Calculations on the neutral point defect Cs_i in trigonal CsPbBiCl6 [P312] (27-atom cell) with HSE06 yield a calculated largest spacing between adjacent energy levels near the Fermi level of 3.849 eV, a calculated E_gap (HOMO-LUMO) of 0.117 eV, a total spin moment m_s of the cell of 1 μB and a max. atomic spin moment m_s of 0.114 μB.